formula  symmetry  case  observed  functional  remark  surface formation energy [J m-2]
(310)-oriented cubic MgTi3N surface  Pm-3m  -  -  DFT (r2SCAN)  -  2.20
(201)-oriented tetragonal BiGa2S4 surface  P4/nnc  -  -  DFT (r2SCAN)  -  0.34
AgCuZnSnTe4  I-4  (102) surface  -  r2SCAN+rVV10  may be polar  0.49
(100)-oriented beta-Ti surface  -  -  Ti (Im-3m): mean surface energy 1.7 J/m² (high temperature, near melting point)  DFT (r2SCAN)  -  1.69
(001)-oriented orthorhombic Rh6AgGa5 surface  Cmmm  -  -  DFT (r2SCAN)  -  1.78
YZr3O  Pm-3m  (111) surface  -  DFT (r2SCAN)  -  1.26
BaHf7AsO16  P1  (11-1) surface  -  DFT (r2SCAN)  -  0.92
(221)-oriented cubic Ca3PdN surface  Pm-3m  -  -  r2SCAN+rVV10  -  0.96
(110)-oriented tetragonal SrCu2SnSe4 surface  I-4  -  -  DFT (r2SCAN)  -  0.37
(100)-oriented monoclinic AgMgGaTe3 surface  Cm  -  -  DFT (r2SCAN)  may be polar  0.36
(011)-oriented orthorhombic CuRhSnS4 surface  Imma  -  -  DFT (r2SCAN)  -  0.57
RuIr7  Fm-3m  (331) surface  -  DFT (r2SCAN)  -  3.00